Calculated properties

Task: estimate the vdW-DF3-opt1 result for the Cd_{Au} defect in Au1 In1 Ni1 Rh1 (F-43m) (1 of 8 replaced) (remark: doubtful: it includes the strain energy of another functional's geometry).
Answer: energy of substitution -0.27 eV

Q: What does PBEsol+D3 give for the Cd_{Al} defect (site 2 of 7) in Al7 As4 P3 (R3m) (1 of 21 replaced) (remark: doubtful: it includes the strain energy of another functional's geometry)?
A: The energy of substitution is 1.57 eV.

Task: estimate the DFT-LDA result for the Ni_{Cu} defect in Cu1 Ga1 Ta4 (I422) (1 of 4 replaced) (remark: doubtful: it includes the strain energy of another functional's geometry).
Answer: energy of substitution -0.66 eV

Q: What does WC give for the Sb_{Zn} defect (site 4 of 5) in ordered Mg0.125Hg0.25Zn0.625S (P3m1) (1 of 15 replaced) (remark: doubtful: it includes the strain energy of another functional's geometry)?
A: The energy of substitution is 2.86 eV.

Task: estimate the DFT (r2SCAN) result for the Au_{Fe} defect in L12-ordered Fe3Pt (1 of 24 replaced) (remark: doubtful: the cells may differ in a second way, such as a distortion that only some of them made, so their differences needn't come from the stated change).
Answer: energy of substitution 0.30 eV

Q: What does r2SCAN+rVV10 give for the Sn_{Al} defect (next to 10 Al and 3 Co) in Al5 Co2 (P63/mmc) (1 of 20 replaced)?
A: The energy of substitution is 1.19 eV.

Task: estimate the DFT (PBEsol) result for the Hf_{Fe} defect (next to 4 Fe and 4 Si) in D03 triiron silicide (1 of 24 replaced).
Answer: energy of substitution 1.11 eV

Task: estimate the TM result for the S_{Se} defect in Ga1 P1 Se4 (P-42c) (1 of 32 replaced) (remark: doubtful: it includes the strain energy of another functional's geometry).
Answer: energy of substitution -0.27 eV

Task: estimate the PET-OMat-S (machine-learned potential) result for the B_{C} defect in Sc2C (discandium carbide) (P-3m1) (1 of 9 replaced).
Answer: energy of substitution 1.31 eV

Q: What does r2SCAN+SOC give for Ga substituting for Sn in Zr5SnGe2 (Fmmm) (1 in 4)?
A: The energy of substitution is 0.41 eV.

Task: estimate the rVV10 result for As substituting for S in InGaSSe (C2/m) (1 in 6).
Answer: energy of substitution 1.78 eV

Task: estimate the PET-MAD-S 1.6 (machine-learned potential) result for the Si_{Te} defect (6-fold site) in rhombohedral bismuth telluride (1 of 21 replaced) (remark: doubtful: it includes the strain energy of another functional's geometry).
Answer: energy of substitution 2.63 eV